Calculated properties

r2SCAN run on Ba4CuRe2O12 (#12) finished: net magnetic moment = 0.1 μB per atom
r2SCAN run on ZrCu3Zn9 (#12) finished: electrons per atom (filled shells, Zr 4d) = 3.8, band centre from the Fermi level (filled shells, Zr 4d) = -1.81 eV, electrons per atom (filled shells, Cu 3d) = 9.8, band centre from the Fermi level (filled shells, Cu 3d) = -3.44 eV, electrons per atom (filled shells, Zn 3d) = 10, band centre from the Fermi level (filled shells, Zn 3d) = -7.61 eV
r2SCAN run on LaCo2Al10 (#63) finished: shear modulus = 76.5 GPa, Young's modulus = 187 GPa, Poisson ratio = 0.22, density = 4.28 g/cm³, hydrostatic bulk modulus = 111 GPa, universal anisotropy index = 0.02
r2SCAN run on Cu2Zn5 (#15) finished: mean Bader charge (Cu) = -0.18 e, mean Bader charge (Zn) = 0.07 e
r²SCAN+rVV10 run on HgIn2Te3Se (#1) finished: theoretical band gap = 0.9 eV
r2SCAN run on Li3AmS3 (#148) finished: net magnetic moment = 0.9 μB per atom
r²SCAN+rVV10 run on AgGa2AsSe2 (#119) finished: mean Bader charge (Ag) = 0.33 e, mean Bader charge (Ga) = 0.93 e, mean Bader charge (As) = -0.74 e, mean Bader charge (Se) = -0.72 e
r2SCAN run on WCr3B2 (#42) finished: mean Bader charge (W) = 0.34 e, mean Bader charge (Cr) = 0.62 e, mean Bader charge (B) = -1.10 e
r²SCAN shifted to the HSE06 gap run on ordered RuAs1.5P0.5 (#6) finished: theoretical onset above band gap = 0.70 eV, onset of direct absorption at 10 per μm = 1.92 eV, direct absorption at 589 nm = 22 per μm, efficiency of an ideal solar cell 0.5 μm thick by direct absorption = 13.5 %
r2SCAN run on Rb2Ni2PuS4 (C2/m) finished: nearest neighbours (Ni–S) = 2.28 Å, nearest neighbours (Pu–S) = 2.74 Å, nearest neighbours (Rb–S) = 3.33 Å
r2SCAN run on Ca3Ni2P3 (#63) finished: volume = 18 Å³ per atom
r2SCAN run on LaGaAl2 (#40) (remark: metallic, and in good metals electrons carry most of the heat) finished: bulk over shear modulus = 1.54, longitudinal sound speed = 5.02 km/s, transverse sound speed = 2.96 km/s, mean sound speed = 3.28 km/s, Debye temperature = 348 K, minimum lattice thermal conductivity = 0.77 W/(m K)
r2SCAN run on Y2CrMnSi2C (Cm) finished: resistivity times mean free path along worst axis = 217 ×10⁻¹⁶ Ω m², spin polarisation of current = 1 %
HSE06 run on CdSn2As2 (#166) finished: theoretical band gap with spin-orbit coupling = 0.00 eV
r²SCAN+rVV10 run on AsSe (#19) finished: mean Bader charge (As) = 0.40 e, mean Bader charge (Se) = -0.40 e
r2SCAN run on CsPtSn2 (#63) finished: mean Bader charge (Cs) = 0.70 e, mean Bader charge (Pt) = -1.21 e, mean Bader charge (Sn) = 0.26 e
r²SCAN+U shifted to the HSE06 gap run on Ba3Cr2TaO9 (Ama2) finished: refractive index at long wavelengths = 2.49, electronic permittivity = 6.19, refractive index at 589 nm = 1.69, birefringence at long wavelengths = 0.200, birefringence at 589 nm = 1.217, onset of direct absorption at 1 per μm = 1.25 eV
r2SCAN run on PbP6N12H4 (#42) finished: electrons per atom (filled shells, N 2p) = 4.3, band centre from the valence band top (filled shells, N 2p) = -4.15 eV, electrons per atom (filled shells, H 1s) = 0.4, band centre from the valence band top (filled shells, H 1s) = -7.83 eV
r²SCAN+rVV10 run on Ag14Mg2Te9 (#2) finished: electron mass (at 9° from the normal to the ac plane) = 0.048 m_e, electron mass (at 18° from [10−1]) = 0.054 m_e, electron mass (at 8° from [101]) = 0.13 m_e
r2SCAN run on Zr6AuAl (#123) finished: reflectance (450 nm) = 53 %, reflectance (550 nm) = 58 %, reflectance (633 nm) = 63 %, reflectance (650 nm) = 64 %
r²SCAN+U run on Na3Cr(AsO4)(CO3) (#11) finished: formation energy = -1.9 eV per atom
r²SCAN+rVV10 run on VF5 (P212121) finished: mean Bader charge (V) = 2.61 e, mean Bader charge (F) = -0.52 e
r2SCAN run on Cs2IrO2F4 (#12) finished: electrons per atom (filled shells, Cs 5p) = 5.9, band centre from the valence band top (filled shells, Cs 5p) = -7.10 eV, electrons per atom (filled shells, Ir 5d) = 6.1, band centre from the valence band top (filled shells, Ir 5d) = -5.23 eV, electrons per atom (filled shells, O 2p) = 4.7, band centre from the valence band top (filled shells, O 2p) = -3.33 eV
r2SCAN run on SrCa2In2Ge (#63) finished: elastic constant (C11) = 57.6 GPa, elastic constant (C12) = 18.8 GPa, elastic constant (C13) = 23.7 GPa, elastic constant (C22) = 77.2 GPa, elastic constant (C23) = 19.2 GPa, elastic constant (C33) = 80.4 GPa
r2SCAN run on HfV2H4 (I41/a) finished: mean Bader charge (Hf) = 1.75 e, mean Bader charge (V) = 0.62 e, mean Bader charge (H) = -0.75 e
r2SCAN run on Fe2Ni8Ir (#12) finished: log moment slope with log volume = 0.60, hydrostatic bulk modulus = 220 GPa
r2SCAN run on Sr2Pd6P3 (#189) finished: nearest neighbours (Pd–P) = 2.40 Å, nearest neighbours (Sr–Pd) = 2.99 Å
r²SCAN+rVV10 shifted to the HSE06 gap run on Dy3TmS6 (R-3) finished: refractive index at 589 nm (across c) = 2.47, refractive index at 589 nm (along c) = 2.43
r2SCAN run on Ca2Ni3ZnP4 (#115) finished: states at the Fermi level per eV per atom of its element (Ca 3d) = 0.12, states at the Fermi level per eV per atom of its element (Ni 3d) = 0.47, states at the Fermi level per eV per atom of its element (Zn 3d) = 0.015, states at the Fermi level per eV per atom of its element (P 3p) = 0.27
r2SCAN run on Hf2Pd2Ge (#127) finished: plasma frequency = 4.03 eV, rms Fermi velocity = 5.71 ×10⁵ m/s, resistivity times mean free path = 17.6 ×10⁻¹⁶ Ω m², lowest plasma frequency = 2.66 eV, highest plasma frequency = 5.89 eV, resistivity times mean free path along best axis = 8.44 ×10⁻¹⁶ Ω m²
r2SCAN run on Ca2Ta2O6F (#227) finished: sizes of spin moments (with spin-orbit coupling, Ta) = 0.16 μB, net spin moment (with spin-orbit coupling) = 0.94 μB per formula unit
r2SCAN run on Rb3Bi(PO4)2 (#164) finished: volume = 17 Å³ per atom